DFT results

DFT (r2SCAN) run on VWCN (space group Pmn21, No. 31) (remark: doubtful) finished: electron-phonon coupling strength λ = 0.092, electron mean free path at 300 K = 27.11 nm
DFT-PBEsol run on ruthenium monoaluminide (space group P213, No. 198), with the lattice vectors of PtAl finished: electron-phonon coupling strength λ = 0.452, electron mean free path at 300 K = 2.731 nm
DFT-PBEsol run on ordered Hf0.25Zr0.75C (space group Cmmm, No. 65) finished: electron-phonon coupling strength λ = 0.175, electron mean free path at 300 K = 21.63 nm
DFT (r2SCAN) run on Ta5Mo3 (space group Pmm2, No. 25) finished: electron-phonon coupling strength λ = 0.463, electron mean free path at 300 K = 7.589 nm